| formula | symmetry | system | method | remark | maximum zone-center phonon frequency (no LO-TO splitting) [cm-1] |
|---|---|---|---|---|---|
| MgAs₄O₈ | P-1 | - | GGA-PBEsol | without LO-TO splitting | 715 |
| strontium magnesium fluoride | I4₁/a | - | HSE | without LO-TO splitting | 518 |
| barium triselenide | C2/m | - | GGA-PBEsol | without LO-TO splitting | 170 |
| NaAlAsH | P63mc | +2% uniaxial strain along [11-20] | GGA-PBEsol | without LO-TO splitting | 1605 |
| AgNi₂Fe | R-3m | - | EAM (force field) | without LO-TO splitting | 276 |
| W2GaC | R3m | +2.4% biaxial strain in the (0001) plane | GGA-PBEsol | without LO-TO splitting | 640 |
| InGaAl2Sb4 | Amm2 | - | GGA-PBEsol | without LO-TO splitting | 317 |
| IrNdSi₃ | I4mm | using the NdCoSi₃ cell parameters | r²SCAN | without LO-TO splitting | 457 |
| RuMoV₂ | P4/mmm | - | vdW-DF2 | without LO-TO splitting | 268 |
| Ti3W2 | R-3m | - | SevenNet-0 (machine-learned potential) | without LO-TO splitting | 227 |
| Sn₃Cu₂ | P-3m1 | - | r²SCAN | without LO-TO splitting | 168 |
| Ge3Si2 | R-3m | +4.5% biaxial strain in the (0001) plane | Tersoff (force field) | without LO-TO splitting | 437 |
| Sn₄Ge₇Si | P3m1 | - | PET-OMat-S (machine-learned potential) | without LO-TO splitting | 345 |
| Hf2SnSSe5 | Cm | +1% uniaxial strain along [010] | r2SCAN+D3(BJ) | without LO-TO splitting | 294 |
| RuTi₄ | I4/m | - | r²SCAN | without LO-TO splitting | 293 |
| Sn₃SbO₄F₃ | R3 | - | r²SCAN | without LO-TO splitting | 757 |